DFT results

1. FrAs$_4$O$_6$Cl (space group P6/mmm, hexagonal): r2SCAN+rVV10 effective mass of electrons 0.51 m0
2. NdMg2Cu9 (space group P63/mmc): DFT (r2SCAN) colour parameter L* 85, CIE a* 7, CIELAB b* 6, C* value in CIELAB color space 9